Simulation summary

- a-InGaO (In:Ga = 1:2), In atom (neighbours O at 2.08, 2.13, 2.17, 2.18, 2.25 and 2.36 Å; nearest metal Ga at 2.98 Å; 6.02 Å from the defect) at an O vacancy holding one H (charge 0; as H on metal; the missing O was bonded to 2 In and 1 Ga; nearest metals Ga at 1.6 Å, In at 2.2 Å, In at 2.7 Å, Ga at 3.1 Å and Ga at 3.4 Å): LAK on r2SCAN geometries (remark: a learned potential made the glass; this form is never the stable one in HSE06) s-channel spin population in the atom's projector augmented-wave sphere 0.009 electrons, α minus β p-electron population in the atom's PAW sphere 0.006 electrons, d-orbital spin population in the atom's PAW sphere 0.002 electrons
- Si-for-W substitution at the (114)[1-10] symmetric tilt grain boundary in WSi2 with the C11b structure, most stable site, one antisite atom per 0.82 nm²: r2SCAN d_min(Si-Si) from the antisite atom 2.35 Å, d_min(Si-W) at the antisite atom 2.62 Å, AIM charge of the Si antisite -0.05 e, Voronoi volume of the Si antisite 14.8 Å^3
- a-SiCN:H with 39 at.% H (modeled as Si36N22C28H54), reaction Si-CH3 + H2 → Si-H + CH4 of one molecule with one Si-CH3 bond, at one 1.85 Å bond picked for a low product, with the attacked Si bonded to 2 N and 2 C, and the leaving C to 3 H and 1 Si at angles of 108°, 110° and 114° to the bond: PBE0-D3(BJ) on r2SCAN+rVV10 geometries (remark: the same calculation in r2SCAN+rVV10 missed its lab check on reaction energies; the glass is a bond-switching model) net reaction energy (zero at infinitely separated molecule and glass, byproduct evolved as free gas, exothermic negative) -0.56 eV
- hexagonal WC (tungsten carbide) in P-6m2, no. 187, ruthenium diffusion via vacancies, on W's site, paired with a vacancy of W: PBEsol on r2SCAN geometries (remark: the same calculation in r2SCAN missed its lab check) Ea for diffusion at constant cv 3.93 eV
- a-InGaO (In:Ga = 3:1), O atom (bonded to 3 In; 2.50 Å from the defect) at an O vacancy holding two H (charge 0; as two H on metals; the missing O was bonded to 1 In and 2 Ga; nearest metals Ga at 1.9 Å, Ga at 2.0 Å, In at 2.3 Å, In at 3.2 Å and Ga at 3.2 Å): LAK on r2SCAN geometries (remark: such values missed their lab check; a learned potential made the glass) ¹⁷O NMR quadrupolar coupling parameter C_Q 5.43 MHz
- H2O + I → HI + OH reaction with all species adsorbed on Al/Ir-terminated IrAl(110): harmonic transition-state theory on RPBE//rev-vdW-DF2 (remark: the saddle is mainly another motion than the bond's breaking) common logarithm of the rate constant of the forward reaction in s⁻¹ per site, at 200 °C and unit coverages -1.6, common logarithm of the rate constant of the forward reaction in s⁻¹ per site, at 300 °C and unit coverages 0.8, common logarithm of the rate constant of the forward reaction in s⁻¹ per site, at 400 °C and unit coverages 2.5, log10 of the reverse rate coefficient in s⁻¹ per surface site at 300 °C, for unit coverages of the reacting species 12.1
- 2H-MoSe2 in P63/mmc, Ta on Mo's site, with the pure elements as reservoirs: HSE06 (remark: a hybrid suits this metal reservoir poorly; not checked against measurements) formation energy with the Fermi level at midgap -1.08 eV, equilibrium charge state for a mid-gap Fermi level -1 e, charge-state 0 formation energy (EF at the VB maximum) -0.55 eV, charge-state -1 formation energy (EF at the VB maximum) -0.37 eV
- H2O on Ru(0001) with one hcp-hollow O per four surface Ru atoms in a (2×2) arrangement, coverage 0.99 per nm², intact: r2SCAN+rVV10 (remark: not checked against measurements) Ead (negative values indicate attraction to the surface) -1.01 eV
- splitting of adsorbed SiBr2I into adsorbed SiBr2 and one iodine adatom on the silicon-terminated (10-11) plane of hexagonal MoSi2: rev-vdW-DF2 (remark: this method missed its lab check; the surface itself rearranges) activation energy from the adsorbed reactant 0.09 eV
- cubic Rh (metallic rhodium) in Fm-3m, no. 225, unsupported Ø 1.06 nm nanowire with [111] axial orientation, made, 42 atoms per repeat: RPBE on rescaled r2SCAN geometries (remark: functionals differ widely on its moments) max. site magnetic moment 0.76 μB, minimum atomic magnetic moment m_min (negative when opposite to the largest moment) -0.73 μB, Σμ_i over all atoms in the 42-atom cell 3.20 μB
- W(110)–monoclinic HfO2(010)–W(110) junction with O added at an areal density of 5.6 nm⁻², W atom (bonded to 2 O at 2.11 to 2.18 Å and 7 W at 2.64 to 3.23 Å; in the electrode's outer plane) in a stack: LAK ΔSCF on r2SCAN geometries (remark: atoms' shifts narrowly missed their lab check; one small model of the interface) W 4f7/2 binding energy relative to the Fermi level, calibrated to one measured line 31.36 eV, W 4f chemical shift from the mean binding energy in the electrode interior 0.20 eV
- Pt2Al in Pmma, r2SCAN structure, axes b < c < a: r2SCAN with spin–orbit coupling + Boltzmann transport with a constant mean free path (remark: not checked against measurements) transverse Lorentz-force magnetoresistance Δρ/ρ (mean over three axes, B × MFP = 100 T nm) 3.9 %, transverse Lorentz-force magnetoresistance Δρ/ρ (mean over three axes, B × MFP = 1000 T nm) 120 %, orbital Δρ/ρ (B ∥ I, three-axis average, Bℓ = 100 T nm) 0.89 %, orbital Δρ/ρ (B ∥ I, three-axis average, Bℓ = 1000 T nm) 14 %
- a free-standing (100) film of 6 cation layers cut from polar orthorhombic (Pca21) Hf0.5Zr0.5O2, polar axis c, Hf and Zr in alternate planes, with 1 HCl taken up on each face per 26 Å² cell: HSE06 on r2SCAN+rVV10 geometries (remark: not checked against measurements) surface formation energy (mean of both faces, relative to the crystal and free HCl at 0 K) 0.6 J m⁻², energy above the monoclinic bulk (space group P21/c), with HCl referenced to the free molecule at 0 K 224.4 meV per cation, energy of the uncleaved crystal above the bulk monoclinic phase (space group P21/c) 66.5 meV per cation, adsorption energy per HCl relative to the bare film (negative if favorable) -1.359 eV
- *SiH2I2 → *SiHI2 + *H on NiSi2(111) (Si-terminated): harmonic transition-state theory on optB88-vdW//rev-vdW-DF2 (remark: the same calculation in rev-vdW-DF2 missed its lab check on barriers) log10 of the rate constant of the forward reaction in s⁻¹ at 200 °C 6.5, log10 of the rate constant of the forward reaction in s⁻¹ at 300 °C 7.7, log10 of the rate constant of the forward reaction in s⁻¹ at 400 °C 8.5, log10 of the reverse rate coefficient in s⁻¹ per surface site at 300 °C, for unit coverages of the reacting species 0.3, common logarithm of the reaction probability per molecule striking the surface from the gas at 300 °C -3.9
- interfacial Bi in the Cu(111)/Si3N4(0001) coincidence interface (beta polymorph of Si3N4), one solute atom per 0.50 nm², matched at 9:1 surface cells, rotated by 0°, Si3N4 strained by -0.3% and -0.3%: RPBE (remark: the same calculation in r2SCAN missed its lab check; an idealized interface, with no sites tried inside the Si3N4; the conductor would break within itself first; the fracture surfaces are metastable; includes a transfer of charge that parted faces wouldn't have) change in Griffith work of interfacial separation per solute atom (Rice-Wang, negative if embrittling), solute on the Si3N4 fracture surface -0.75 eV
- In(acac)3 adsorbed on fluorinated bixbyite In2O3(111), with 10.1 F per nm², coverage 0.56 per nm², intact: r2SCAN+rVV10 (remark: not checked against measurements; partly dissociated, with a bond stretched by over 18%; one of several forms of this termination) Ead (negative values indicate attraction to the surface) -2.56 eV